{"formula": "BN", "sg": "F-43m", "case": "Si migration by the interstitial mechanism, path: the lowest for long-range travel, charge +2", "xc": "DFT-r2SCAN", "remark": "a rival form or path lies close; not checked against measurements", "migration barrier at a hydrostatic volumetric strain of -1.5% [eV]": 4.486, "migration barrier at a hydrostatic volumetric strain of +1.5% [eV]": 4.602, "migration energy at -2% biaxial strain in the (001) plane for the most favorable orientation [eV]": 4.660, "migration energy at +2% biaxial strain in the (001) plane for the most favorable orientation [eV]": 4.732, "E_m under [110] uniaxial stress at -1% strain (most favourable orientation) [eV]": 4.499, "E_m under [110] uniaxial stress at +1% strain (most favourable orientation) [eV]": 4.528}